Computed values

Crystal; Space group; Functional; Density of states within about 0.4 eV of the Fermi level [states/eV per atom]
monoclinic PdAuSn8; P2/c, no. 13; rMS-RPBEl; 0.397